First-principles data

## MgTa2O6 [P42/mnm], (001) surface, 18.4 Å film
LDA results
valence band maximum below the vacuum level: 7.77 eV

## GaAs, (110) film, about 8 Å thick, with P for the outermost As
MS2 results
valence band maximum below the vacuum level: 5.43 eV

## InSbTe3, two-dimensional (2D) nanosheet
HSE results
remark: doubtful
valence band maximum below the vacuum level: 5.50 eV

## GaAlPSb [P3m1], (11-20) surface, 8.2 Å film
GGA-PBEsol results
valence band maximum below the vacuum level: 5.07 eV

## LiGaAsI [R3m], (11-20) surface, 6.2 Å film
r²SCAN results
valence band maximum below the vacuum level: 5.21 eV

## In3Ga2As4Sb [Imm2], (100) surface, 8.5 Å film
GGA-PBEsol results
valence band maximum below the vacuum level: 4.73 eV

## alpha-lead difluoride, (010) surface, 7.7 Å film
LDA results
valence band maximum below the vacuum level: 6.92 eV

## As3P [R-3m], (10-11) surface, 5.4 Å film
HSEsol results
valence band maximum below the vacuum level: 4.42 eV

## AgInTe2 (silver indium telluride) [R3m], (11-20) surface, 8.8 Å film
PW91 results
valence band maximum below the vacuum level: 4.58 eV

## KAgSb2S4 [C2], (100) surface, 6.8 Å film
PBE+D3 results
valence band maximum below the vacuum level: 4.81 eV

## Ba2SnPbO6, (100)-cut slab, about 9 Å thick, with Se for the outermost O
HSEsol results
valence band maximum below the vacuum level: 6.89 eV

## Al2S3 (aluminium sulphide) [R-3c], (10-10) surface, 5.2 Å film
HSE results
valence band maximum below the vacuum level: 7.37 eV